{"compound": "NH2NH adsorbed on the Ru(10-15) surface with 1.8 preadsorbed Cp ligands per nm²", "system": "1.69 nm² cell", "method": "rev-vdW-DF2", "remark": "this method missed its lab check on clean surfaces", "formation energy w.r.t. NH3(g) + H2(g) [eV]": 0.21}
{"compound": "interstitial O near the interface of amorphous HfO2 on amorphous InGaZnO4", "system": "6.9 Å into the amorphous InGaZnO4 from interface 2, bonded to 1 In + 1 O + 1 Zn at charge 0, bonded to 1 Ga + 3 Zn at charge -2, Fermi level at the VBM of amorphous InGaZnO4, against O2 molecules", "method": "HSE06 hybrid DFT", "remark": "one site in one model; not checked against measurements", "formation energy (q = 0) [eV]": 0.98}
{"compound": "interstitial Si near the interface of SiO2 on Si(001) (model 3)", "system": "5.4 Å into the Si from interface 1, bonded to 4 Si at charge +2, bonded to 4 Si at charge -1, Fermi level at the VBM of Si, against Si", "method": "r2SCAN meta-GGA", "remark": "one site in one model; its depth differs with its charge; not checked against measurements", "formation energy (q = +2) [eV]": 3.29, "formation energy (q = +1) [eV]": 3.64}
{"compound": "O-vacancy defect in an a-Sn-Zn-O film composition of Sn:Zn = 1:1 (atomic)", "system": "mean over 3 sites with 1 Sn + 2 Zn around the O site, Fermi level at the conduction band minimum, against ½O2", "method": "HSE06 hybrid DFT", "remark": "a learned potential made the glass; not checked against measurements; some of its traps are shallow in r2SCAN, and may ionise in a larger cell", "defect formation energy, q = 0 [eV]": 2.89}
{"compound": "V_Si near the SiO2/4H-SiC(11-20) interface", "system": "0.7 Å into the 4H-SiC from interface 1, at a site bonded to 3 C + 1 O, Fermi level at the VBM of 4H-SiC, against Si", "method": "HSE06 hybrid DFT", "remark": "one site in one model; the defect moves or rebonds away from this site; includes a wider rearrangement of the stack; its rebonding leaves an atom further out short of a bond; not checked against measurements", "formation energy (q = -1) [eV]": 8.43}
{"compound": "CH2CH2I adsorbed on Rh(111) precovered with 6.0 Cl per nm²", "system": "1.01 nm² cell", "method": "RPBE//rev-vdW-DF2", "remark": "the same calculation in rev-vdW-DF2 missed its lab check on clean surfaces", "E_form (ref. CH4(g), HI(g), H2(g)) [eV]": 2.85}
{"compound": "Al/Ru-terminated RuAl(110) with adsorbed Ru(CO)2", "method": "r2SCAN+rVV10//rev-vdW-DF2", "remark": "the same calculation in rev-vdW-DF2 missed its lab check; the slab's lower magnetic state isn't used", "ΔE_f [Ru(s), CH4(g), H2O(g), H2(g) reference] [eV]": 2.82}
{"compound": "cyclo[C(CH2CH3)(O)CHCHCHCH]* on Ir(100)", "method": "optB88-vdW//rev-vdW-DF2", "remark": "the same calculation in rev-vdW-DF2 missed its lab check", "E_form (ref. CH4(g), H2O(g), H2(g)) [eV]": 4.92}
{"compound": "Si vacancy near the interface between SiO2 and relaxed Si0.5Ge0.5(001)", "system": "1.8 Å into the Si0.5Ge0.5 from interface 2, at a site bonded to 1 Ge + 1 O + 2 Si, Fermi level at the VBM of Si0.5Ge0.5, against Si", "method": "HISS", "remark": "one site in one model; the defect moves or rebonds away from this site; includes a wider rearrangement of the stack; not checked against measurements", "formation energy (q = +1) [eV]": 2.83}
{"compound": "Pt(111) with adsorbed SiCH3", "method": "RPBE//rev-vdW-DF2", "remark": "the same calculation in rev-vdW-DF2 missed its lab check", "E_form (ref. CH4(g), SiH4(g), H2(g)) [eV]": -1.71}
{"compound": "CH3NH on Al-terminated Ni2Al3(10-11)", "method": "RPBE//rev-vdW-DF2", "remark": "the same calculation in rev-vdW-DF2 missed its lab check", "E_form (ref. CH4(g), NH3(g), H2(g)) [eV]": -0.09}
{"compound": "interstitial H near the interface of amorphous Al2O3 on bixbyite In2O3(001)", "system": "2.1 Å into the bixbyite In2O3 from interface 1, bonded to 1 O at charge +1, bonded to 1 In at charge -1, Fermi level at the VBM of bixbyite In2O3, against H2 molecules", "method": "HSE06 hybrid DFT", "remark": "one site in one model; not converged with the cell's size; not checked against measurements", "formation energy (q = -1) [eV]": 4.74}
{"compound": "interstitial oxygen near the interface between amorphous Al2O3 and the underlying amorphous SiO2", "system": "0.7 Å into the amorphous SiO2 from interface 2, bonded to 1 Al + 1 Si at charge +1, bonded to 1 Al + 1 Si at charge -2, Fermi level at the VBM of amorphous Al2O3, against O2 molecules", "method": "HSE06 hybrid DFT", "remark": "one site in one model; the defect moves or rebonds away from this site; its depth differs with its charge; not checked against measurements", "formation energy (q = -1) [eV]": 3.08, "formation energy (q = -2) [eV]": 5.20}
{"compound": "interstitial oxygen near the interface between amorphous La2O3 and the underlying amorphous SiO2", "system": "1.8 Å into the amorphous La2O3 from interface 1, bonded to 4 La at charge +2, bonded to 4 La at charge -2, Fermi level at the VBM of amorphous La2O3, against O2 molecules", "method": "HISS", "remark": "one site in one model; the defect moves or rebonds away from this site; not converged with the cell's size; its depth differs with its charge; not checked against measurements", "formation energy (q = +2) [eV]": -4.07}
{"compound": "PF3-precovered (1.7 nm⁻²), Si-terminated NiSi2(111) with adsorbed SiH3SiH2SiH2", "system": "1.15 nm² cell", "method": "r2SCAN+rVV10//rev-vdW-DF2", "remark": "the same calculation in rev-vdW-DF2 missed its lab check on clean surfaces; an adsorbed state may be short-lived", "formation energy w.r.t. SiH4(g) + H2(g) [eV]": -0.87}
{"compound": "CH3CH(CH3)NC(CH3)N adsorbed on Al/Cu-terminated θ-CuAl2(101)", "method": "r2SCAN+rVV10//rev-vdW-DF2", "remark": "the same calculation in rev-vdW-DF2 missed its lab check", "E_form (ref. CH4(g), NH3(g), H2(g)) [eV]": 3.61}
{"compound": "an interstitial O2 molecule in amorphous In-Ga-Zn oxide (In:Ga:Zn = 1:1:2)", "system": "mean over sites beside voids, Fermi level at the conduction band minimum, against O2 gas", "method": "HISS", "remark": "a learned potential made the glass; not checked against measurements, and a related check on crystals missed; without dispersion", "defect formation energy, q = -1 [eV]": -0.14}
{"compound": "As vacancy near the heterointerface of In0.5Ga0.5P grown pseudomorphically on GaAs(001)", "system": "2.1 Å into the GaAs from interface 1, at a site bonded to 4 Ga, Fermi level at the VBM of GaAs, against grey As", "method": "HSE06 hybrid DFT", "remark": "one site in one model; the defect moves or rebonds away from this site; not converged with the cell's size; not checked against measurements", "formation energy (q = -3) [eV]": 6.54}
{"compound": "Hf on Si's site near the interface of pseudomorphic Si0.75Ge0.25 on Si(001)", "system": "2.1 Å into the Si0.75Ge0.25 from interface 1, at a site bonded to 4 Si, Fermi level at the VBM of Si0.75Ge0.25, against hcp Hf and Si", "method": "HSE06 hybrid DFT", "remark": "one site in one model; includes a wider rearrangement of the stack; a hybrid's energy for a metal is a doubtful reference; not checked against measurements", "formation energy (q = +2) [eV]": 3.06}
{"compound": "AlH(CH3) adsorbed on an Al/Sc-terminated Al3Sc(111) slab already carrying 2.5 Me-amd per nm²", "system": "2.03 nm² cell, Me-amd: N,N'-dimethylacetamidinate", "method": "RPBE//rev-vdW-DF2", "remark": "the same calculation in rev-vdW-DF2 missed its lab check on clean surfaces", "formation energy using bulk aluminum and the gas-phase CH4 molecule as references [eV]": 0.56}
{"compound": "interstitially incorporated N2 molecule in amorphous indium-zinc oxide (In:Zn molar ratio of 1:5)", "system": "at a site beside a void where it rests at charge 0 as an N2 molecule, with N bonded to no metal, and N bonded to Zn at 2.23 Å, Fermi level at the conduction band minimum, against N2 gas", "method": "HSE06 (relaxed in HSE06)", "remark": "a learned potential made the glass; not checked against measurements; without dispersion; one site in one model; includes a lasting rearrangement of the glass", "defect formation energy, q = 0 [eV]": 1.19}
{"compound": "interstitial O near the Al2O3–In0.5Ga0.5As(001) interface (As-terminated In0.5Ga0.5As)", "system": "5.2 Å into the amorphous Al2O3 from interface 2, the lower As-terminated (001) face of In0.5Ga0.5As against Al2O3, bonded to 3 Al at charge -2, Fermi level at the VBM of In0.5Ga0.5As, against O2 molecules", "method": "r2SCAN meta-GGA", "remark": "one site in one model; not checked against measurements", "formation energy (q = -2) [eV]": -3.25}
{"compound": "N atom adsorbed on Mo(321) at a NH precoverage of 12.6 nm⁻²", "system": "1.11 nm² cell", "method": "optB88-vdW//rev-vdW-DF2", "remark": "the same calculation in rev-vdW-DF2 missed its lab check on clean surfaces", "formation energy w.r.t. NH3(g) + H2(g) [eV]": -0.53, "ΔE_ads relative to the clean surface (positive = weaker adsorption) [eV]": 0.36}
{"compound": "N2_i molecule in a-In-Ga-Zn-O at an In:Ga:Zn atomic ratio of 2:1:1", "system": "at a site beside a void where it rests at charge 0 as an N2 molecule, with N bonded to In at 2.51 Å, and N bonded to Zn at 2.38 Å, In at 2.62 Å, Fermi level at the conduction band minimum, against N2 gas", "method": "DD-PBE0", "remark": "a learned potential made the glass; not checked against measurements; without dispersion; one site in one model", "defect formation energy, q = 0 [eV]": 1.60}